## SrWO₄ (I4̄2m)
HSE results
theoretical band gap: 6.16 eV

## Cs4SnCl6 (P4/nmm)
r2SCAN+rVV10 results
volumetric mass density: 3.76 g/cm³
E_hull (compound itself excluded from the hull): 67 meV atom⁻¹
cohesion energy: 3.31 eV/atom

## Pa₆Rh₁₆Si₇ (Fm3̄m)
r²SCAN results
theoretical band gap: 0.00 eV

## Ca₇Ge (Fm3̄m)
GGA-PBE results
theoretical band gap: 0.00 eV

## Lu(OH)Se·H₂O (Pmm2)
r2SCAN+rVV10 results
magnetic moment per atom: 0.00 μB/atom

## RbFeZnAs₂ (P4₂/mmc)
r2SCAN linear response, Monte Carlo results
antiferromagnetic ordering temperature T_N from linear-response exchange parameters: 802 K

## TaRuP (P-62m), no spin
r²SCAN results
bulk modulus K: 275 GPa

## V₄SnTe (I4mm)
r²SCAN results
V/N: 18.3 A^3/atom

## LiPtSn₄ (I4/mcm)
r²SCAN results
heat of formation: -0.28 eV/atom

## Y(ClO₄)Cl₂ (I4̄m2)
r2SCANh results
theoretical E_g^dir: 6.17 eV
volumetric mass density: 2.95 g/cm³
E_hull (compound itself excluded from the hull): 95 meV atom⁻¹

## NiPdP2S2 (P21)
r²SCAN results
heat of formation: -0.43 eV/atom

## KCoSnO₄ (P2/c)
r2SCAN+U results
V/N: 14.1 A^3/atom

## BaTh₂P₂ (I4/mmm)
r²SCAN results
V/N: 32.1 A^3/atom

## Co₈N (Fm3̄m)
r²SCAN results
magnetic moment per atom: 1.49 μB/atom

## LiTlMgTe₂ (Pmm2)
r²SCAN results
V/N: 30.6 A^3/atom

## TlInF₄ (P4/mmm)
r²SCAN results
volumetric mass density: 5.77 g/cm³
E_hull (compound itself excluded from the hull): 78 meV atom⁻¹
cohesion energy: 3.81 eV/atom

## (112̄0) LaMgIn surface (P6̄2m)
r²SCAN results
γ_surf: 0.98 J/m2

## MnTcO3 (R3c)
r2SCAN+U results
frozen-geometry energy gain of ferromagnetic over antiparallel order: -182.1 meV per magnetic atom
change in the magnetic energy difference (antiparallel minus parallel) per 1% volume increase: 7.89 meV per magnetic atom
excess volume ΔV/V of the FM configuration over the antiparallel configuration: 2.10 %
ratio of local moment magnitudes in the ferromagnetic state to those in the antiferromagnetic state: 1.05

## TiNiP (Pnma)
GGA-PBEsol results
V/N: 12.1 A^3/atom

## Fe₂CoAs (F4̄3m)
r²SCAN results
heat of formation: -0.01 eV/atom

## CrV₂N₃ (R3̄m), no spin
GGA-PBE results
bulk modulus K: 335 GPa

## Ca₁₆Pd₃SnO₂₄ (P2/m)
r²SCAN results
volumetric mass density: 4.00 g/cm³
E_hull (compound itself excluded from the hull): 92 meV atom⁻¹
cohesion energy: 5.20 eV/atom

## Zr2Fe3Co (R-3m)
GGA-PBE results
volumetric mass density: 8.03 g/cm³
E_hull (compound itself excluded from the hull): 11 meV atom⁻¹
cohesion energy: 5.65 eV/atom
density of states at the Fermi level: 0.79 per eV per atom

## VI₂ (Fd3̄m)
r²SCAN results
theoretical band gap: 1.95 eV

## MnAs₈Te (Cmc2₁)
r²SCAN results
largest site-resolved magnetic moment: 4.09 Bohr magnetons
saturation magnetisation μ_0M_s: 0.00 T
energy gain of the FM state over the most stable alternative spin configuration: -379 meV per magnetic atom

## Sm₂SCl₄ (C2/c)
HSE results
remark: 4f levels left out
theoretical band gap: 4.58 eV

## (C₆O₂Cl₄)(Cl₂) (C2/m)
r2SCAN+D4 results
heat of formation: -0.22 eV/atom

## LuCl₃ (Immm)
GGA-PBE results
heat of formation: -2.25 eV/atom
experimental value: LuCl3 (C2/m): formation enthalpy -227.8 kcal/mol (298 K, solution calorimetry)

## Lu₂Co₁₁Ni₆ (R3̄m)
r²SCAN results
volumetric mass density: 9.64 g/cm³
E_hull (compound itself excluded from the hull): 24 meV atom⁻¹
cohesion energy: 4.81 eV/atom
density of states at the Fermi level: 0.63 per eV per atom

## LiY₅Mo₂O₁₂ (Cm)
r2SCAN+U results
largest site-resolved magnetic moment: 1.00 Bohr magnetons
saturation magnetisation μ_0M_s: 0.00 T

## Li₄Ta₅Os₄Al₃ (P4̄3m)
GGA-PBE results
heat of formation: -0.34 eV/atom

## Na4Tl9Bi3 (Pm-3m)
r²SCAN results
volumetric mass density: 8.92 g/cm³
cohesion energy: 2.02 eV/atom
density of states at the Fermi level: 0.43 per eV per atom